Computed values

tetragonal ZnScGaS4 (I-4)
functional: DFT (r2SCAN)
cell volume per atom: 22.8 Å³ per atom

tetragonal LuB2C2 (P4/mbm)
functional: DFT (r2SCAN)
net magnetic moment μ: 0.00 μB/atom

orthorhombic Cs2HgCdZnSnSb4 (C222)
functional: hybrid DFT (HSE06)
computed minimum direct energy gap: 0.54 eV
computed Eg (with SOC): 0.40 eV
crystallographic density Dx: 5.30 g cm⁻³
formation energy with respect to competing phases: 59 meV/atom

orthorhombic CrVON(1 1 1) slab (Pmm2)
functional: DFT (r2SCAN)
surface energy γ: 1.77 J m⁻²